At the r2SCAN ΔSCF on r2SCAN+rVV10 geometries level, a surface Ru atom (bonded to 9 Ru, and to F of the adsorbate; 1.2 Å below the adsorbate-free surface's top heavy atom; one of 2 alike) beside intact adsorbed WF6 on (2×2)-O_hcp/Ru(0001) at θ_O = 0.25 (coverage 0.99 per nm²) (remark: its lab check passed, but had no case like this; partly dissociated, with a bond stretched by over 18%; a bond of the surface opens) shows a Ru 3d5/2 core-level binding energy relative to EF (calibrated against one experimental peak) of 279.88 eV, an EB(Ru 3d5/2) − EB(substrate Ru 3d5/2) of -0.12 eV, an initial-state contribution to the substrate-referenced ruthenium 3d5/2 binding-energy shift of -0.05 eV and a Ru 3d5/2 final-state shift vs. the substrate line of -0.07 eV.
At the one-shot HSE06 on r2SCAN+rVV10 orbitals and geometries level, a freestanding (100)-oriented HfO2 thin film 6 cation layers thick, cut from the ferroelectric orthorhombic Pca2_1 phase (polar axis c, 1×2 cell, bare, doped with 2 Al for Hf and 1 O vacancy per 51 Å² cell, dopants in the second cation layer) (remark: the same calculation in r2SCAN+rVV10 missed its lab check; the doped film is only metastable; the doped film is only metastable with the dopants in the middle) shows a segregation energy E_seg relative to the slab centre (negative = favourable) of -0.311 eV per Al.